Computed values

- N/Cu(110) at a coverage of 5.6 atoms/nm², recoil ejection of N from the surface, kick along the outward normal to the N atom, which has 4 N-Cu bonds to the surface and is outermost, 0.72 nm² cell at 0 K, one trajectory after a recoil of 5.747 eV: r²SCAN molecular dynamics kinetic energy of the N along the normal (at 6.21 fs) 4.83 eV, kinetic energy of the N along the normal (at 13.36 fs) 3.17 eV, kinetic energy of the N along the normal (at 21 fs) 1.72 eV, kinetic energy of the N along the normal (at 34.05 fs) 0.84 eV, kinetic energy of the N along the normal (at 50.71 fs) 0.46 eV, kinetic energy of the N along the normal (at 73.17 fs) 0.27 eV
- freestanding 1L h-BN, recoil ejection of N from the surface, kick along the outward normal to the N atom, which has 3 N-B bonds to the surface and is outermost, 4.06 nm² cell at 0 K, one trajectory after a recoil of 20.66 eV: r²SCAN molecular dynamics kinetic energy of the N along the normal (at 3.23 fs) 19.25 eV, kinetic energy of the N along the normal (at 6.7 fs) 14.93 eV, kinetic energy of the N along the normal (at 10.05 fs) 10.54 eV, kinetic energy of the N along the normal (at 15.08 fs) 6.01 eV, kinetic energy of the N along the normal (at 21.88 fs) 3.05 eV, kinetic energy of the N along the normal (at 29.51 fs) 2.09 eV